{"compound": "F-43m GaAs host with silicon incorporated at 3.7% of the gallium lattice positions (8.1×10²⁰ cm⁻³)", "system": "periodic neutral impurities, r2SCAN lattice of the undoped host", "method": "DFT-r2SCAN", "remark": "not checked against measurements; rough, as the carriers share unlike valleys", "theoretical energy gap change attributable purely to doping-induced lattice strain [eV]": -0.029}
{"compound": "In2O3 (Ia-3) with Mo on 6.25% of the In sites (1.9×10²¹ cm⁻³)", "system": "periodic array of neutral dopants, site beside 6 O, at the undoped r2SCAN lattice, site symmetry -3", "method": "DFT-r2SCAN", "remark": "not checked against measurements; another form is close in energy, and other methods may prefer it", "theoretical energy gap change attributable purely to doping-induced lattice strain [eV]": 0.016}
{"compound": "heavily nitrogen-doped germanium (Fd-3m, 3.12% of sites substituted, 1.4×10²¹ cm⁻³)", "system": "periodic neutral impurities, r2SCAN lattice of the undoped host", "method": "DFT-r2SCAN", "remark": "not checked against measurements", "theoretical energy gap change attributable purely to doping-induced lattice strain [eV]": 0.097}
{"compound": "Ge:Ga (Fd-3m, [Ga] = 3.4×10²⁰ cm⁻³, 0.781% of Ge sites)", "system": "periodic neutral impurities, r2SCAN lattice of the undoped host", "method": "DFT-r2SCAN", "remark": "not checked against measurements", "theoretical energy gap change attributable purely to doping-induced lattice strain [eV]": 0.000}